crystal, space group, system, theory, remark, result, expt.
InGaAl2N4, Pm, -, PBE+D3, -, calculated largest spacing between adjacent energy levels near the Fermi level 1.629 eV; calculated occupied-unoccupied gap 1.629 eV, -
NiCu5, C2/m, "(010) surface, 11.3 Å film", DFT (PBE), doubtful: it includes the strain energy of another functional's geometry, E_surf 1.57 J m-2, -
RuZrN₂, R3̄m, -, PBE+rVV10L, -, calculated minimum direct band gap 0.706 eV, -
HfN(101̄0) surface, P6₃/mmc, film 10.8 angstroms in thickness, DFT-LDA, -, vacuum work function 3.31 eV, HfN (Fm-3m): work function = 3.7 eV